Calculated properties

Task: estimate the r2SCAN result for rhombohedral Au8CaSn3 (R3m, no. 160).
Answer: mean Ca Bader volume 13.6 Å3, mean Au Bader volume 20.8 Å3 and mean Sn Bader volume 23.1 Å3

Task: estimate the r2SCAN+rVV10 result for orthorhombic K3PaSe4 (Cmmm, no. 65).
Answer: mean K Bader volume 21.9 Å3, mean Pa Bader volume 20.7 Å3 and mean Se Bader volume 41.4 Å3

Q: What does r2SCAN+rVV10 give for monoclinic C7H3NO4Pb (P2_1/c, no. 14)?
A: The mean Pb Bader volume is 21.9 Å3, the mean C Bader volume is 8.7 Å3, the mean O Bader volume is 15.9 Å3, the mean N Bader volume is 14.8 Å3 and the mean H Bader volume is 6.3 Å3.

Q: What does r2SCAN give for monoclinic AsFeTe (P2_1, no. 4)?
A: The mean Fe Bader volume is 11.4 Å3, the mean As Bader volume is 19.3 Å3 and the mean Te Bader volume is 23.2 Å3.

Task: estimate the r2SCAN result for orthorhombic AsMgNaO4 (Pnma, no. 62).
Answer: mean Na Bader volume 7.9 Å3, mean Mg Bader volume 5.0 Å3, mean As Bader volume 7.6 Å3 and mean O Bader volume 15.7 Å3

Q: What does r2SCAN give for rock-salt HoS?
A: The mean Ho Bader volume is 15.8 Å3 and the mean S Bader volume is 25.2 Å3.

Task: estimate the r2SCAN+U+rVV10 result for trigonal AgCl6CuNp (P-31c, no. 163).
Answer: mean Ag Bader volume 18.9 Å3, mean Cu Bader volume 12.3 Å3, mean Np Bader volume 18.3 Å3 and mean Cl Bader volume 27.9 Å3

Q: What does r2SCAN+rVV10 give for cubic Bi4Ce3Pd3 (I-43d, no. 220)?
A: The mean Ce Bader volume is 21.7 Å3, the mean Pd Bader volume is 21.8 Å3 and the mean Bi Bader volume is 30.6 Å3.

Task: estimate the r2SCAN result for orthorhombic ordered Ba0.5Ca0.5O (Pnma, no. 62).
Answer: mean Ba Bader volume 24.4 Å3, mean Ca Bader volume 12.5 Å3 and mean O Bader volume 16.8 Å3

Task: estimate the r2SCAN result for LaRh2Sn (R-3m).
Answer: mean La Bader volume 21.8 Å3, mean Rh Bader volume 21.5 Å3 and mean Sn Bader volume 21.6 Å3

Task: estimate the r2SCAN+rVV10 result for RbKGeSeS2 (C2/m).
Answer: mean Rb Bader volume 29.5 Å3, mean K Bader volume 21.9 Å3, mean Ge Bader volume 14.0 Å3, mean Se Bader volume 42.7 Å3 and mean S Bader volume 36.2 Å3

Task: estimate the r2SCAN+U result for monoclinic CrCsO8P2 (C2/m, no. 12).
Answer: mean Cs Bader volume 36.2 Å3, mean Cr Bader volume 6.4 Å3, mean P Bader volume 2.9 Å3 and mean O Bader volume 15.5 Å3

Task: estimate the r2SCAN result for tetragonal FePt2V (P4/mmm, no. 123).
Answer: mean V Bader volume 9.4 Å3, mean Fe Bader volume 10.5 Å3 and mean Pt Bader volume 18.0 Å3

Q: What does r2SCAN give for hexagonal Al3Ge2PdY3 (P-62m, no. 189)?
A: The mean Y Bader volume is 15.8 Å3, the mean Pd Bader volume is 30.2 Å3, the mean Al Bader volume is 13.6 Å3 and the mean Ge Bader volume is 30.0 Å3.

Q: What does r2SCAN+U give for monoclinic Ca2MoNpO6 (P2_1/c, no. 14)?
A: The mean Ca Bader volume is 11.8 Å3, the mean Np Bader volume is 14.9 Å3, the mean Mo Bader volume is 12.3 Å3 and the mean O Bader volume is 13.6 Å3.

Q: What does r2SCAN give for monoclinic K2MoO4 (C2/m, no. 12)?
A: The mean K Bader volume is 19.7 Å3, the mean Mo Bader volume is 11.5 Å3 and the mean O Bader volume is 18.8 Å3.